ZnSe (F-43m) with I on 3.12% of the Se sites (6.9×10²⁰ cm⁻³), periodic array of neutral dopants, at the undoped r2SCAN lattice, no spin-orbit coupling
functional: r²SCAN
remark: not checked against measurements
rms electron–defect scattering matrix element of the dopant multiplied by supercell volume Ω, for q = 0.55 Å⁻¹ at 1.38 eV from the conduction band edge: 8 eV Å³

Sb-doped diamond (Fd-3m) with [Sb] = 2.8×10²¹ cm⁻³ (1.56 at.% on C sites), periodic dopants in charge state q = 0, undoped lattice parameters from r2SCAN, w/o SOC
functional: HSE06 on r2SCAN geometries
remark: not checked against measurements
rms electron–defect scattering matrix element of the dopant multiplied by supercell volume Ω, for q = 0.88 Å⁻¹ at 0.00 eV from the conduction band edge: 54 eV Å³

CdTe (space group F-43m) doped with 4.5×10²⁰ cm⁻³ I occupying 3.12% of the Te sublattice, neutral dopants in a periodic supercell, lattice constants fixed at the undoped r2SCAN+rVV10 values, without SOC
functional: HSE06 on r2SCAN geometries
remark: not checked against measurements
rms electron–defect scattering matrix element of the dopant multiplied by supercell volume Ω, for q = 0.48 Å⁻¹ at 1.21 eV from the conduction band edge: 4 eV Å³

C-substituted BAs (F-43m, B-site dopant fraction 3.12%, dopant concentration 1.1×10²¹ cm⁻³), periodic dopants in charge state q = 0, undoped lattice parameters from r2SCAN, w/o SOC
functional: TASK on r2SCAN geometries
remark: not checked against measurements; its carriers are neither clearly free nor bound
rms electron–defect scattering matrix element of the dopant multiplied by supercell volume Ω, for q = 0.66 Å⁻¹ at 0.01 eV from the conduction band edge: 65 eV Å³

AlN (P63mc) with Si on 1.39% of the Al sites (6.7×10²⁰ cm⁻³), periodic array of neutral dopants, at the undoped r2SCAN lattice, site symmetry m, no spin-orbit coupling
functional: LAK on r2SCAN geometries
remark: not checked against measurements; another form is close in energy, and other methods may prefer it
rms electron–defect scattering matrix element of the dopant multiplied by supercell volume Ω, for q = 0.42 Å⁻¹ at 0.50 eV from the conduction band edge: 35 eV Å³

InGaZnO4 (space group R3m) with 6.25% Tl substitution on the Ga sublattice (7.7×10²⁰ cm⁻³), crystalline, Ga and Zn in distinct layers, ordered neutral dopants, lattice constants fixed at pristine r2SCAN values, SOC neglected
functional: LAK on r2SCAN geometries
remark: not checked against measurements
rms electron–defect scattering matrix element of the dopant multiplied by supercell volume Ω, for q = 0.60 Å⁻¹ at 1.09 eV from the conduction band edge: 220 eV Å³

Si3Ge:Pb (P-4m2, [Pb] = 3.8×10²⁰ cm⁻³, 3.12% of Ge sites), ordered alloy, neutral dopants in a periodic supercell, undoped r2SCAN lattice parameters, without SOC
functional: HSE06 on r2SCAN geometries
remark: not checked against measurements
rms electron–defect scattering matrix element of the dopant multiplied by supercell volume Ω, for q = 0.57 Å⁻¹ at 0.21 eV from the conduction band edge: 15 eV Å³

orthorhombic Pmc2₁ MgZnO2 with Si at 1.3×10²¹ cm⁻³ on 6.25% of Zn sites, ordered alloy, neutral dopants in a periodic supercell, undoped r2SCAN lattice parameters, without SOC
functional: HSE06 on r2SCAN geometries
remark: not checked against measurements
rms electron–defect scattering matrix element of the dopant multiplied by supercell volume Ω, for q = 0.74 Å⁻¹ at 1.26 eV from the conduction band edge: 49 eV Å³

V-doped ZnO (P63mc, 6.25% of Zn sites substituted, 2.6×10²¹ cm⁻³), periodic dopants in charge state q = 0, undoped lattice parameters from r2SCAN, w/o SOC
functional: LAK on r2SCAN geometries
remark: not checked against measurements
rms electron–defect scattering matrix element of the dopant multiplied by supercell volume Ω, for q = 0.60 Å⁻¹ at 1.05 eV from the conduction band edge: 21 eV Å³

SnO2 (P42/mnm) with I on 3.12% of the O sites (1.7×10²¹ cm⁻³), periodic array of neutral dopants, at the undoped r2SCAN lattice, site symmetry m, no spin-orbit coupling
functional: r²SCAN
remark: not checked against measurements; the host is distorted throughout the cell; another form is close in energy, and other methods may prefer it
rms electron–defect scattering matrix element of the dopant multiplied by supercell volume Ω, for q = 0.82 Å⁻¹ at 1.90 eV from the conduction band edge: 37 eV Å³

Sn-substituted rutile GeO2 (P42/mnm) ([Sn] = 1.5×10²¹ cm⁻³, 4.17% of Ge sites), periodic dopants in charge state q = 0, undoped lattice parameters from r2SCAN, w/o SOC
functional: r²SCAN
remark: not checked against measurements
rms electron–defect scattering matrix element of the dopant multiplied by supercell volume Ω, for q = 0.73 Å⁻¹ at 1.54 eV from the conduction band edge: 3 eV Å³

Zn2SnO4 (P4122) with Zr/(Zr+Zn) = 3.12% (7.7×10²⁰ cm⁻³), neutral dopant in a periodic supercell, site coordinated by 6 O, undoped r2SCAN lattice parameters, site symmetry 2, without SOC
functional: LAK on r2SCAN geometries
remark: not checked against measurements; another form is close in energy, and other methods may prefer it
rms electron–defect scattering matrix element of the dopant multiplied by supercell volume Ω, for q = 0.63 Å⁻¹ at 1.11 eV from the conduction band edge: 55 eV Å³